HISS+SOC run on Au3Cu5 intermetallic (space group Cmmm) finished: calculated band gap = 0.00 eV
PET-OMAD-S (machine-learned potential) run on Zn3S2Se (space group Pmn21) finished: volume = 20.2 Å³/atom